r2SCAN+rVV10 run on single Mo adatom on a free-standing pristine 1H-WS2 monolayer (remark: this method missed its lab check; a lower state that displaces an atom of the sheet isn't counted) finished: binding energy (at its deepest site, against the free atom, positive if bound) = 0.81 eV, energy relative to bulk Mo (at its deepest site) = 5.18 eV
PBEsol (partly with r2SCAN force constants) + T-matrix and Boltzmann transport run on β-silicon carbide, substitutional Ru on the Si site (Ru(Si)), neutral defects, 1 × 10²⁰ cm⁻³, 300 K, RTA (remark: the same calculation in r2SCAN missed its lab check; may not be converged in the phonon mesh; from a small supercell, whose images affect the defect strongly) finished: phonon frequency (below which 50% of the heat is carried) = 2.9 THz, phonon mean free path (below which 50% of the heat is carried) = 410 nm
r2SCAN+rVV10 run on Si(100)-(2×1), with one Cl on each dimer atom, surface Cl atom (bonded to Al of the adsorbate; 2.5 Å above the adsorbate-free surface's top heavy atom) beside reacted AlMe2Cl (split into CH3AlCl2 (with Cl from the slab, with no bond to the surface) and CH3 (on Si)), coverage 0.85 per nm² (remark: other products may be lower) finished: bond length Cl-Al (to the adsorbate) = 2.10 Å
PBE0-D3(BJ) run on gaseous Ga(C5Me5) finished: dipole moment = 0.83 D, HOMO energy = -6.04 eV, theoretical HOMO-LUMO gap = 5.79 eV, zero-point energy = 581.3 kJ/mol, standard entropy at 298 K = 468 J/(mol K), harmonic wavenumber of the strongest infrared band = 3037 cm-1